Simulation summary

Task: estimate the PBE+D3(BJ) result for beta-quartz SiO2 (remark: doubtful: it includes the strain energy of another functional's geometry).
Answer: energy per atom referenced to the P43212 structure -10.44 meV atom⁻¹

Task: estimate the GGA-PBEsol result for R8 Ge in R-3 (remark: doubtful: it includes the strain energy of another functional's geometry).
Answer: energy per atom referenced to the P43212 structure 0.52 meV atom⁻¹